| formula | symmetry | system | functional | remark | result |
|---|---|---|---|---|---|
| Pt5AuZn2 | Pbam | - | GGA-PBEsol | - | mean density of states in a window of roughly ±0.4 eV centred on EF 0.738 states/eV per atom |
| TiPdNiSn | F-43m | neutral Ni-on-Pd antisite defect, 32-atom cell | DFT-LDA | - | mean density of states in a window of roughly ±0.4 eV centred on EF 0.704 states/eV per atom |
| Hf4Zr2CN5 | C2/m | neutral vacancy on the Hf sublattice, 36-atom cell | GGA-PBEsol | - | mean density of states in a window of roughly ±0.4 eV centred on EF 0.222 states/eV per atom |
| Ga4N2AsSb | P-4m2 | - | GGA-PBEsol | doubtful | mean density of states in a window of roughly ±0.4 eV centred on EF 0.221 states/eV per atom |
| SrNiSnPb2 | I4mm | - | GGA-PBEsol | - | mean density of states in a window of roughly ±0.4 eV centred on EF 0.405 states/eV per atom; ΔE_mix vs. I4mm SrNiPb3 and I4mm SrNiSn3 9.124 meV/atom |
| NbV2 | Fd-3m | W substituting for Nb, 1 in 8 | rSCAN | - | mean density of states in a window of roughly ±0.4 eV centred on EF 1.190 states/eV per atom |
| TiSnSe2Te2 | P2/m | neutral Sn-on-Ti antisite defect, 24-atom cell | HSE06+D3(BJ) | - | mean density of states in a window of roughly ±0.4 eV centred on EF 0.248 states/eV per atom |
| Zn3Ga5 | R-3m | - | HSE | doubtful | mean density of states in a window of roughly ±0.4 eV centred on EF 0.266 states/eV per atom |
| CrIr3 | Pm-3m | Nb substituting for Ir, 4.17% Nb | GGA-PBEsol | - | mean density of states in a window of roughly ±0.4 eV centred on EF 0.801 states/eV per atom; near-EF spin polarization 30.85 %; total magnetic moment per cell 9.326 μ_B; largest atomic spin magnetic moment 1.619 μ_B |
| ScRh2CoC | P4/mmm | Ni substituting for Co, 1 in 6 | HISS | - | mean density of states in a window of roughly ±0.4 eV centred on EF 0.185 states/eV per atom |
| Y3Ag3Al8 | C2/m | Zn substituting for Al (5-fold site), 1 in 16 | GGA-PBEsol | - | mean density of states in a window of roughly ±0.4 eV centred on EF 0.319 states/eV per atom |
| BaCaPdAg | C2 | - | HSE | - | mean density of states in a window of roughly ±0.4 eV centred on EF 0.417 states/eV per atom |